Calculated properties

| compound | space group | system | theory | result | measured |
|---|---|---|---|---|---|
| ceria (CeO₂) | Fm3̄m | +1.5% uniaxial deformation along [111] | PBE+D3 | strain-induced change in total energy 1.282 meV/atom; uniaxial stress (tension positive) 2.044 GPa | - |
| TaC | Fm-3m | on the lattice of ZrC | LDA | DOS(E_F) 0.367 states/eV per atom; ⟨v_F⟩ 8.748 10⁵ m/s | - |
| L12 VRh₃ | - | - | PBEsol | unit cell dimension a 3.755 Å; density 11.28 g/cm³; average distance from each atom to its closest neighbor 2.655 Å | a = 3.795 Å (L1_2) |
| ZrW | Cmmm | on the lattice of ZrTa | LDA | theoretical bandgap 0.00 eV | - |